Simulation summary

Nb solute in TiB2 in P6/mmm (Δμ_i ≤ 0 and vacancy E_f ≥ 0 as the only bounds on the rich limits, no limits from other compounds) was studied in DFT-r2SCAN (remark: this method missed its lab check; may not be converged with the cell's size; this route is in doubt), where its activation energy for Ti-vacancy-mediated diffusion at equilibrium under Ti-rich conditions, referenced to the most stable site equals 12.26 eV and its equilibrium activation energy Q for diffusion via Ti vacancies in the B-rich limit, measured from its lowest-energy site equals 8.90 eV.